DFT-PBEsol gives a neutral Fᵢ center in alpha-quartz germanium dioxide (27-atom simulation cell) a net μ_spin per cell of 1 μB and a largest local magnetic moment (spin contribution) of 0.365 μB.
PW91 predicts that a S_{Cl} center in Na₂HCl (space group R3̄m, #166) (in-plane biaxial strain of -0.8%, (0001) orientation (pseudocubic {111}), 1-in-7 substitution) has a net μ_spin per cell of 1 μB and a largest local magnetic moment (spin contribution) of 0.386 μB.
DFT-PBE gives a Pb_{In} center in ordered InGa₀.₅Al₀.₅O₃ (space group P6̄m2, #187) (1 out of 6) (remark: doubtful: the moment doesn't fit the electron count, so bands are partly filled on this k-mesh) a net μ_spin per cell of 0.885 μB and a largest local magnetic moment (spin contribution) of 0.136 μB.
DFT-r2SCAN gives N substituting for O (site 1 of 2) in Y4AsO4Cl (space group P2/m) (12.5% N) (remark: doubtful) a net μ_spin per cell of 0.111 μB and a largest local magnetic moment (spin contribution) of 0.023 μB.
WC predicts that a F_{O} center (site 3 of 3) in TiO₂ (titanium dioxide) (space group C222₁, #20) (1 out of 24) (remark: doubtful) has a net μ_spin per cell of 0.397 μB and a largest local magnetic moment (spin contribution) of 0.086 μB.
AM05 predicts that a neutral V_{Cs} center in cesium rubidium oxide CsRbO (space group I4̄m2, #119) (biaxially strained by -0.5% in the (001) plane, cell of 24 atoms) has a net μ_spin per cell of 1 μB and a largest local magnetic moment (spin contribution) of 0.127 μB.
DFT-r2SCAN predicts that a neutral As vacancy in Tl3AsSe2S (space group Cm) (28-atom cell) (remark: doubtful) has a net μ_spin per cell of 0.222 μB and a largest local magnetic moment (spin contribution) of 0.018 μB.
DFT-r2SCAN gives a neutral V_{Sn} center in ordered Sn₀.₅Si₀.₅O₂ (space group I4₁/amd, #141) (36-atom simulation cell) a net μ_spin per cell of 4 μB and a largest local magnetic moment (spin contribution) of 0.462 μB.
DFT-HSE06 gives a neutral Naᵢ center in Na₃ClI₂ (space group P3̄m1, #164) (24-atom simulation cell) (remark: doubtful) a net μ_spin per cell of 0.500 μB and a largest local magnetic moment (spin contribution) of 0.017 μB.
SCAN predicts that a neutral V_{Si} center (site 2 of 2) in α-silicon nitride (28-atom simulation cell) has a net μ_spin per cell of 4 μB and a largest local magnetic moment (spin contribution) of 0.681 μB.
DFT-PBE predicts that an Al_{Ni} center in barium nickel sulfide BaNiS₂ (space group P4/nmm, #129) (12.5% Al substitution) (remark: doubtful) has a net μ_spin per cell of 0.000 μB and a largest local magnetic moment (spin contribution) of 0.000 μB.
PBE+D3(BJ) predicts that a Sb_{Se} center in ordered InSe₀.₅S₀.₅ (space group P6̄m2, #187) (1 out of 8) (remark: doubtful) has a net μ_spin per cell of 0.427 μB and a largest local magnetic moment (spin contribution) of 0.091 μB.
DFT-r2SCAN gives a neutral V_{Mg} center (site 2 of 2) in ordered MgGa₀.₅Al₁.₅O₄ (space group P1, #1) (28-atom simulation cell) a net μ_spin per cell of 2 μB and a largest local magnetic moment (spin contribution) of 0.517 μB.
PBE+D3 predicts that a Ge_{P} center (next to 2 Al and 2 Ga) in ordered Ga₀.₅Al₁.₅NP (space group Pm, #6) (1 out of 8) (remark: doubtful) has a net μ_spin per cell of 0.330 μB and a largest local magnetic moment (spin contribution) of 0.034 μB.
optB86b-vdW gives a Sb_{Se} center (site 1 of 3) in ordered In₀.₅Ga₀.₅Se₀.₇₅Te₀.₂₅ (space group P3m1, #156) (1 out of 12) (remark: doubtful) a net μ_spin per cell of 0.223 μB and a largest local magnetic moment (spin contribution) of 0.049 μB.
r2SCAN+D3(BJ) predicts that a neutral Ga-on-Se antisite (site 1 of 2) in GaSe (space group P-6m2) (32-atom cell) (remark: doubtful: the moment doesn't fit the electron count, so bands are partly filled on this k-mesh) has a net μ_spin per cell of 0.775 μB and a largest local magnetic moment (spin contribution) of 0.126 μB.